{"compound": "Sc2Pt2Al", "space_group": "Immm", "method": "r2SCAN", "volume per atom [Å³ per atom]": 18.2}
{"compound": "Li2RuO4", "space_group": "Pc", "method": "r2SCAN", "mass density [g/cm³]": 3.22, "E_compound − E_competing phases [meV/atom]": 86, "cohesive energy [eV atom⁻¹]": 4.45}